1. diamond cubic Si [Fd-3m, no. 227], Zn in an interstitial position, in its lowest form at each charge: r²SCAN elastic dipole P at charge 0, with Pij = P δij (positive for expansion of the host) 5.6 eV
2. one iridium atom on an unsupported 1H-NbS2 monolayer with a pair of sulfur vacancies stacked directly above one another in the two faces: r2SCAN+rVV10 on rev-vdW-DF2 geometries (remark: this method missed its lab check; noisy, as this method makes the sheet falsely magnetic) Eb at the lowest-energy site, relative to the free atom (positive = bound) 7.97 eV, ETS − E_free atom for penetration through the sheet -6.37 eV, most favourable site energy, adatom on the perfect sheet taken as zero -2.70 eV, saddle-point energy for permeation through the sheet, relative to an adatom on the pristine sheet -1.09 eV
3. cleavage of the Ge–Si bond by HF in water for the GeH(SiH3)2-SiH3 cluster model of SiGe, 3 further explicit waters, etchant at 1 mol/L, direct path with no adduct: LC-ωPBE-D3(BJ)/SMD//B3LYP-D4 (remark: this method missed its lab check) Gibbs energy change ΔG for forming the prereaction complex from the separated reactants at 25 °C 32.0 kJ/mol, Gibbs free energy of the transition state (Ge–F formation, Ge–Si cleavage, 4 H transfers) relative to the separated reactants at 25 °C 195.2 kJ/mol, ΔG of the product complex vs. separated reactants (25 °C) 34.3 kJ/mol
4. the reaction Ru(CH2CHCH2)* → Ru(CH2CCH2)* + H* on Ru(0001): RPBE//rev-vdW-DF2 activation barrier relative to the adsorbed reactant 1.20 eV
5. 3C-SiC [F-43m], Ga on C's site, charge +2, 3 unpaired electrons, no free-carrier scattering, 1e20 defects/cm³: PBEsol (partly with r2SCAN force constants) + T-matrix and Boltzmann transport (remark: the same calculation in r2SCAN missed its lab check on dopants that give free carriers; leaves out scattering by the defect's spin or reorientation; may not be converged in the phonon mesh; from a small supercell, whose images affect the defect strongly) LTC at 300 K with the defect modelled solely by its mass difference ΔM 226 W m-1 K-1
6. AlN [P63mc, no. 186], ordered As-for-N substitution (1 per 8 N sites), wurtzite structure, neutral Al8N7As cell of symmetry P3m1, in tension along [0001], other stresses relaxed: r²SCAN transverse strain perpendicular to the loading direction and to [2-1-10] at 1% tensile strain -0.2 %, transverse strain perpendicular to the loading direction and to [2-1-10] at 2.5% tensile strain -0.4 %, transverse strain perpendicular to the loading direction and to [2-1-10] at 5% tensile strain -0.8 %, transverse strain perpendicular to the loading direction and to [2-1-10] at 7.5% tensile strain -1.1 %, transverse strain perpendicular to the loading direction and to [2-1-10] at 8.8% tensile strain -1.3 %, transverse strain perpendicular to the loading direction and to [2-1-10] at 10% tensile strain -1.4 %
7. a-SiO2 with 4.1 OH/nm², reaction O-H* + Si2H6 → O-SiH3* + SiH4 (first ligand exchange), 1.45 nm² cell: transition-state theory on r2SCAN+rVV10 (remark: this method missed its lab check on barriers; one patch of a glass that a learned potential made) log10 k_ads→TS (k in s⁻¹) at 300 °C -4.0, log10 k_ads→TS (k in s⁻¹) at 400 °C -1.7
8. O-site N dopant in a-InGaZnO4, at an O site originally bonded to Ga at 1.89 Å, Zn at 1.95 Å, In at 2.12 Å, Fermi level at the conduction band minimum, against ½N2 and ½O2: r²SCAN (remark: a learned potential made the glass; not checked against measurements, and a related check on crystals missed; a single hole may be bound too weakly; one site in one model) formation energy at charge 0 4.68 eV
9. N_O in amorphous In-Ga oxide (In:Ga = 3:1): DD-PBE0 (remark: a learned potential made the glass; not checked against measurements, and a related check on crystals missed; a single hole may be bound too weakly) standard deviation of the (+1/0) charge transition level over sites 0.31 eV, standard deviation of the (0/-1) charge transition level over sites 0.40 eV, site-to-site spread (1σ) in the (+1/0) defect level position above Ev 0.32 eV, site-to-site spread (1σ) in the (0/-1) defect level position above Ev 0.42 eV
10. Mg-doped rutile TiO2 with 1 Mg replacing Ti and 1 O vacancy per 8 formula units, lowest arrangement found, (101) film clamped to the lattice of RuO2, space group P1, the ideal rutile cell's axes, single domain at 0 K and fixed strain: r2SCAN+rVV10 with PBEsol's Born charges and ε∞ (remark: this method missed its lab check; for one orientation of the dopants; undoped rutile TiO2 comes out much too soft) smallest principal component of the static permittivity tensor 56.3, middle eigenvalue of ε_static 64.2, largest principal static dielectric constant 84.5
11. a shorted capacitor of polar (Pca21) Hf0.5Zr0.5O2 (001) between Mo(111) electrodes, 8 cation planes thick, ordered alloy, bcc Mo strained to fit the film, abrupt single-domain model, polarization counted from cubic fluorite: LDA on r2SCAN+rVV10 geometries (remark: the same calculation in r2SCAN+rVV10 missed its lab check; the electrode is strained by up to 6.3%; an electrode reconstructed; includes any change in the interface's bonding) Φn(P away from electrode) − Φn(P toward electrode) -0.71 eV
12. unsupported 3-cation-layer ZrO2 (011) slab cleaved from the antipolar Pbca phase, indexed on a 10.1 × 5.3 × 5.1 Å cell, bare: one-shot HSE06 on r2SCAN+rVV10 orbitals and geometries (remark: not checked against measurements) bulk energy of the parent phase with respect to monoclinic P21/c bulk 54.5 meV per cation